Computed values

r2SCAN+rVV10 gives a single layer of SnS-type SnTe (at -2% biaxial strain, uniform polarization reversal at fixed lattice, s is the path length over all atoms) (remark: not checked against measurements) a polar displacement of the metal atoms along the armchair direction at s = 0.03 Å of 0.08 Å, a polar displacement of the metal atoms along the armchair direction at s = 0.06 Å of 0.06 Å, a polar displacement of the metal atoms along the armchair direction at s = 0.08 Å of 0.04 Å, a polar displacement of the metal atoms along the armchair direction at s = 0.11 Å of 0.01 Å and a polar displacement of the metal atoms along the armchair direction at s = 0.15 Å of 0.00 Å.